First-principles data

With r²SCAN, we obtain for the (11-20) face of ordered Cr2In0.5Al0.5C [P-6m2] (5.7 Å film) (remark: doubtful) a workfunction of 4.36 eV. Calculations on a slab cut parallel to the (11-20) plane of tantalum tungsten carbide TaWC2 (about 7 Å thick, with Ti for the outermost Ta) with HSE (remark: doubtful) yield a workfunction of 4.22 eV. With r²SCAN, we obtain for a slab cut parallel to the (001) plane of Zr-Au-Al compound ZrAuAl2 (about 13 Å thick (on the ordered crystal's own axes), with Sn for the outermost Al) a workfunction of 4.61 eV. Calculations on the (11-20) face of Y-Ni-Ga-Al compound YNi4Ga2Al [R-3m] (8.0 Å film) with HSE yield a workfunction of 4.34 eV.